First-principles data

r2SCAN+rVV10 gives a (010)-oriented C14H12CdN8S2 surface (P-1) (H-terminated, with H and C beneath) a surface energy of 0.11 J/m2.
DFT-r2SCAN predicts that the (10-10) surface of alpha-quartz SiO2 (P3221) (ending in Si over O) has a surface energy of 2.35 J/m2. Measurements on the (10-10) surface of SiO2 (P3221) find a surface energy of 1.03 J/m² (quartz, single crystal, (10-10) face, fracture surface energy, may include dissipation, double cantilever beam cleavage).
DFT-r2SCAN gives a (001)-oriented surface of Y2NbRu2 intermetallic (Immm) (Y-terminated, with NbRu2 beneath) a surface energy of 1.51 J/m2.
DFT-r2SCAN gives a (010)-oriented surface of scandium tungsten oxide Sc2W3O12 (Pbcn) (terminated by 4 O, with W and 2 W beneath) a surface energy of 0.65 J/m2.